## bulk diffusion of Sc in fcc Rh
RPBE results
remark: the same calculation in r2SCAN missed its lab check
energy of the substitutional Sc above the most stable state of Sc there: 0.00 eV
energy of the pair of substitutional Sc and a vacancy on Rh sites above the most stable state of Sc there: 1.58 eV